DFT results

crystal, symmetry, system, functional, remark, result, measured
BN (boron nitride), "F-43m, #216", "-2.4% biaxial strain in the (001) plane, other dimensions held", revPBE+D3(BJ), -, one-third of the trace of the high-frequency dielectric tensor 4.579, "unstrained BN (zincblende, F-43m): electronic permittivity = 4.46 (300 K)"
Y5InN6, "C2/m, #12", -, DFT (LDA), doubtful: it includes the strain energy of another functional's geometry, formation energy per atom -1.80 eV/atom, -